Calculated properties

* CdSn2ZnO4 in Imm2, at 3 GPa: LDA CBM effective mass 0.66 m_e
* TiSiO<sub>4</sub> in P-6m2, uniaxially strained by +3% along [1-100]: r2SCAN (remark: doubtful) CBM effective mass 7.72 m_e
* zinc-blende GaP in F-43m: LDA CBM effective mass 0.31 m_e; vs measured: electron mass = 0.35 m_e (zincblende)
* Bi2Al4O9 in Pbam, -1.5% biaxial strain in the (001) plane: LAK CBM effective mass 0.58 m_e